According to r2SCAN+rVV10, Tl2Nb3Br9 (C2/m) has a rms displacement along one axis at 0 K (Tl) of 0.048 Å, a rms displacement along one axis at 0 K (Nb) of 0.037 Å and a rms displacement along one axis at 0 K (Br) of 0.049 Å.